First-principles data

1. rhombohedral Pb₄TeSe₃ (R3m): PBE incompressibility 31 GPa
2. Zn4Te3Se (P-43m): PBEsol incompressibility 53 GPa
3. Cu3Au-type PtNi₃: PET-OMat-S (machine-learned potential) incompressibility 207 GPa
4. rhombohedral Y₃GaO₆ (R3): PBEsol incompressibility 152 GPa
5. triclinic In₅GaAs₂P₄ (P1): PET-OMat-S (machine-learned potential) incompressibility 56 GPa
6. monoclinic ZrHf₅C₅N (Cm): PET-MAD-S 1.6 (machine-learned potential) incompressibility 220 GPa
7. rhombohedral MgZnSe₂ (R3m): PBE incompressibility 50 GPa
8. cubic SrCaSn₂O₆ (Fm3̄m): rigid-ion Morse (force field) incompressibility 157 GPa